Calculated properties

1. cobalt (No. 194), F trapped at a vacancy, ferromagnetic phase, 9 Co in the first coordination shell of F: PBEsol on rescaled RPBE geometries (remark: not checked against measurements) interstitial F–vacancy binding energy without zero-point correction (positive = attractive) 3.07 eV, E_bind of the F interstitial to the vacancy (positive if bound, ZPVE calculated with RPBE) 3.10 eV
2. tungsten carbide (No. 187), F trapped at a vacancy of C, F coordinated by 6 W and 8 C: r²SCAN+rVV10 on rescaled r²SCAN geometries (remark: not checked against measurements) interstitial F–vacancy binding energy without zero-point correction (positive = attractive) 4.54 eV, trapping energy of interstitial fluorine at the vacancy (positive if trapping is favourable, including r2SCAN zero-point energy) 4.60 eV